First-principles data

Formula	Symmetry	System	Method	Remark	Result
orthorhombic HgLi₂GeS₂Se₂	Fmm2, orthorhombic	+2% isotropic strain within the (001) plane	DFT (PBEsol)	doubtful	hole mass (harmonic mean over directions) 0.487 m_e
LiBiO2	P21/m	-	PBEsol+U+D3	-	hole mass (harmonic mean over directions) 2.376 m_e
tetragonal ordered Si₀.₁₂₅Ge₀.₈₇₅	P-4m2, tetragonal	pressurized to 3 GPa	DFT (PBEsol)	doubtful: the gap is so narrow that the bands may be inverted	hole mass (harmonic mean over directions) 0.082 m_e
monoclinic C₂₄H₂₈N₂O₄	C2/c, monoclinic	-	r²SCAN+D3(BJ)	doubtful	hole mass (harmonic mean over directions) 4.149 m_e
In3Al2P4Sb	R3m	-	DFT (r2SCAN)	-	hole mass (harmonic mean over directions) 0.267 m_e
Cu3NbSe3Te	R3m	-	vdW-DF	-	hole mass (harmonic mean over directions) 0.666 m_e
monoclinic ScRb₂SbSe₄	P2/m, monoclinic	-	hybrid DFT (HSE06)	doubtful	hole mass (harmonic mean over directions) 0.581 m_e
cubic MoAu₂O₄	Fd-3m, cubic	-	DFT-LDA	-	hole mass (harmonic mean over directions) 2.441 m_e
epsilon-Bi2O3	Pccn	-1.2% biaxial strain in the (001) plane	DFT (r2SCAN)	-	hole mass (harmonic mean over directions) 0.794 m_e; energy relative to the unstrained cell 2.047 meV/atom; mean in-plane stress, positive in tension -1.190 GPa
Cd2PbS3	P-3m1	-	DFT (PBEsol)	-	hole mass (harmonic mean over directions) 0.468 m_e
orthorhombic CaB₄O₇	Cmcm, orthorhombic	+3.6% isotropic strain within the (001) plane	mBJ	-	hole mass (harmonic mean over directions) 3.158 m_e
triclinic C₁₆H₄F₆P₂Se₂	P-1, triclinic	-	vdW-DF	-	hole mass (harmonic mean over directions) 2.742 m_e